Calculated properties

r²SCAN+rVV10 run on borophosphosilicate glass with three B and two P to 14 Si (modelled as Si28B6P4O75), reaction Si-O + HCl → Si-Cl + H-O of one molecule with one Si-O bond, mean over 3 typical bonds (remark: barely checked against measurements; the glass is a bond-switching model; probably about 0.2 eV too low, to judge by coupled cluster on molecules; at some sites the attacked bond doesn't fully break) finished: barrier height ΔE‡ relative to the infinitely separated molecule and glass = 1.53 eV, ΔE‡ relative to the molecule's lowest minimum beside the bond = 1.96 eV
DD-PBE0 on HSE06 geometries run on monoclinic ZrO2, Ge_Zr-Sc_Zr, charge 0, spin 1/2, about C1 symmetry, nucleus: Zr with 7 O at 2.04 to 2.32 Å, 3.68 Å from the atom with the most spin (remark: a lower, rearranged state exists) finished: e²qQ/h (⁹¹Zr) = -30.1 MHz, local spin population from Voronoi analysis = -0.001 electrons
r²SCAN+rVV10 run on Zr monomer at a close-packed step on Au(100) (remark: the adatom is metastable, as it's lower once it enters or rearranges the surface) finished: nearest-neighbor Au distance at the step foot = 2.66 Å, Bader charge at the step's foot = 1.76 e, unsigned Hirshfeld atomic spin moment at the foot of the step = 0.00 μ_B
ωB97M-V//r²SCAN+rVV10 run on diethylzinc on bare GaSb(110), coverage 0.63 per nm², reacted: split into ZnC2H5 (on Sb) and C2H5 (on Ga), 1 Zn-C bond opened (remark: the same calculation in r2SCAN+rVV10 missed its lab check; other products may be lower) finished: energy of reactive adsorption from the gas phase, negative for exothermic adsorption = -1.52 eV
PBEsol on r²SCAN+rVV10 geometries run on perovskite SrZrO3 with 1 Zr for Sr and 1 Sr vacancy in 8 formula units, lowest arrangement found, stress-free, space group Pmm2, pseudocubic axes a ≤ b ≤ c (remark: this method missed its lab check) finished: electronic contribution to the permittivity along a = 4.75, high-frequency relative permittivity ε∞ in the b direction = 4.63, optical dielectric constant along the c axis = 4.66
rev-vdW-DF2 on r²SCAN+rVV10 geometries run on isolated B atom on free-standing pristine single-layer 1H-WSe2 (remark: barely checked against measurements; a lower site may be missing) finished: energy released on binding the free atom at its most stable site = 3.28 eV
HSE06 run on N dangling bond bonded to two Si and one Al, close to the interface of Si3N4 on polar Al0.25Ga0.75N faces, 1.2 Å into the amorphous Si3N4 from interface 1, the metal face, (0001), of Al0.25Ga0.75N against Si3N4, total charge 0, reaction: N-H → bare N + H on a nearby anion (remark: one path at one site in one model; not checked against measurements) finished: forward activation energy = 0.78 eV, barrier height for the reverse reaction = 0.83 eV, energy difference between final and initial states, E_f − Ei = -0.05 eV
LAK on r²SCAN geometries run on indium zinc oxide (amorphous, 5 In per 1 Zn), Zn atom (bonded to 4 O; 3.91 Å from the defect) at an O vacancy holding two H (charge +2; as one H on metal and a hydroxyl; the missing O was bonded to 3 In; nearest metals In at 2.0 Å, In at 2.3 Å, In at 2.7 Å, Zn at 2.8 Å and In at 3.5 Å) (remark: such values missed their lab check; a learned potential made the glass) finished: ⁶⁷Zn quadrupolar coupling constant C_Q = 19.7 MHz
RPBE//rev-vdW-DF2 run on dissociation of adsorbed C2H6 into 2 adsorbed CH3 on W(110) (remark: only an estimate, as no saddle converged) finished: apparent activation barrier, referenced to the gas-phase reactant = 1.70 eV
r²SCAN run on amorphous 1:4:1 indium-gallium-zinc oxide, O atom (bonded to 3 Ga; 2.36 Å from the defect) at an O vacancy holding two H (charge +2; as one H on metal and a hydroxyl; the missing O was bonded to 3 Ga and 1 Zn; nearest metals Ga at 1.8 Å, Ga at 2.0 Å, Ga at 2.4 Å, Zn at 2.7 Å and Ga at 3.5 Å) (remark: not checked against measurements; a learned potential made the glass; without the cell's charged background, about 0.2 eV higher per unit of positive charge; with the core hole its sign may differ) finished: initial-state O 1s core-level binding energy shift relative to the O average in the defect-free film = 0.95 eV, initial-state ΔBE(O 1s) vs. the same atom without the defect = 1.09 eV
HSE06+D3(BJ)//r²SCAN+rVV10 run on Sn_4/ZnO(10-10) (wurtzite, bare surface), lowest form found, unreacted with the surface (remark: the same calculation in r2SCAN+rVV10 missed its lab check) finished: average binding energy per atom of the supported cluster, free-atom reference (positive = bound) = 3.24 eV, reaction energy for dissociation into adsorbed fragments of 2 and 2 atoms = 1.39 eV
harmonic transition-state theory on rev-vdW-DF2 run on the reaction AlH3(N(CH3)3)* → AlH3* + N(CH3)3* on Rh(111) precovered with 1.9 acac per nm², 1.57 nm² cell, acac: acetylacetonate (remark: this method missed its lab check on clean surfaces' barriers; the barrier may be too high, as the path starts above the reactants' lowest state; only an estimate, as no saddle converged; may be too fast, as any rise to the separated fragments isn't counted) finished: log10 of the reactive sticking coefficient at 300 °C, neglecting site blocking by the layer = 0.0
r²SCAN run on amorphous 10:1:1 indium-gallium-zinc oxide, O atom (bonded to 2 In and 1 Ga; 3.55 Å from the defect) at an O vacancy holding one H (charge +1; as H on metal; the missing O was bonded to 1 In, 1 Ga and 1 Zn; nearest metals Ga at 1.8 Å, Zn at 2.0 Å, In at 2.2 Å, In at 3.3 Å and In at 3.7 Å) (remark: such values missed their lab check; a learned potential made the glass; the structure isn't a minimum in HSE06; the sign means little, as η is near 1) finished: ¹⁷O quadrupolar coupling constant C_Q = 3.75 MHz, electric-field-gradient (EFG) asymmetry η = 0.93
HSE06 on r²SCAN geometries run on gallium zinc oxide (amorphous, 5 Ga per 1 Zn), O atom (bonded to 2 Ga and 1 Zn; 3.46 Å from the defect) at interstitial H (charge -1; as H on metal; nearest metals Ga at 1.6 Å, Ga at 1.7 Å, Ga at 2.8 Å, Ga at 3.0 Å and Ga at 3.1 Å) (remark: such values missed their lab check; a learned potential made the glass; usually not the lowest form at this charge) finished: ¹⁷O quadrupolar coupling constant C_Q = 5.98 MHz
r²SCAN on HSE06 geometries run on α-quartz SiO2, Al_Si-S_O, charge +2, spin 1/2, about C1 symmetry, nucleus: O with 2 Si at 1.59 to 1.64 Å, 3.05 Å from the atom with the most spin (remark: in a test radical the isotropic part was over 25% off the all-electron value) finished: isotropic hyperfine parameter a for ¹⁷O = -8.71 MHz, ¹⁷O anisotropic hfi parameter (A∥ − a)/2 = -2.38 MHz
r²SCAN run on amorphous 2:1:2 indium-gallium-zinc oxide, O atom (bonded to 2 In and 2 Zn; 3.09 Å from the defect) at interstitial H (charge -1; as H on metal; nearest metals In at 1.8 Å, In at 2.2 Å, Ga at 2.7 Å, Zn at 2.8 Å and Ga at 2.9 Å) (remark: not checked against measurements; a learned potential made the glass; usually not the lowest form at this charge; without the cell's charged background, about 0.2 eV higher per unit of positive charge; with the core hole its sign may differ) finished: initial-state O 1s core-level binding energy shift relative to the O average in the defect-free film = -0.22 eV, initial-state ΔBE(O 1s) vs. the same atom without the defect = -0.12 eV